Simulation summary

Within r2SCAN, CaLaNi2 [Amm2] is found to have a calculated electronic band gap of 0.00 eV. Within r2SCAN, Nb5H4 [I4/m] is found to have a calculated electronic band gap of 0.00 eV.